{"compound": "ZrIr₂Si₂", "space_group": "P4/nmm, #129", "method": "DFT (r2SCAN)", "calculated band gap [eV]": 0.00}
{"compound": "Pd₃S₄", "space_group": "Fd3̄m, #227", "system": "(3 1 0) facet", "method": "RPBE", "surface formation energy [J m-2]": 0.41}
{"compound": "Ba₂Sr(BO₃)₂", "space_group": "C2/m, #12", "method": "DFT (r2SCAN)", "atomic volume [Å³ per atom]": 14.7}
{"compound": "Mg₃₂C₁₅P", "space_group": "Im3̄m, #229", "method": "r2SCANh", "calculated band gap [eV]": 0.00}
{"compound": "Zr₅CuSb₃", "space_group": "P6₃/mcm, #193", "system": "(0001) facet", "method": "DFT (r2SCAN)", "surface formation energy [J m-2]": 1.47}
{"compound": "Cd₂SeS", "space_group": "P3m1, #156", "method": "hybrid DFT (HSE06)", "calculated band gap [eV]": 1.69}
{"compound": "Al₂SiSe", "space_group": "I4̄2d, #122", "system": "(1 1 0) facet", "method": "DFT (r2SCAN)", "ionization potential [eV]": 5.31}
{"compound": "Sc4InN3", "space_group": "P63/mmc", "method": "r2SCAN+rVV10", "magnetic moment [μB/atom]": 0.00}